First-principles data

compound & case & functional & remark & core-level Hf 4f7/2 binding energy (from the vacuum level of the adsorbate-free surface, calibrated to one measured line) [eV] \\
\hline
monoclinic HfO$_2$(-111) fluorinated to 18.3 F atoms/nm² & surface Hf atom (bonded to 4 F and 4 O; 2.3 Å below the adsorbate-free surface's top heavy atom) beside intact adsorbed H2O2, 0.76 nm⁻² coverage & r²SCAN ΔSCF on r²SCAN+rVV10 geometries & its lab check passed, but had no case like this; the surface is metastable, as it has a lower form; its calibration, in a metal, may not carry over; a bond of the surface opens; less sure for a transition metal in a compound & 24.91 \\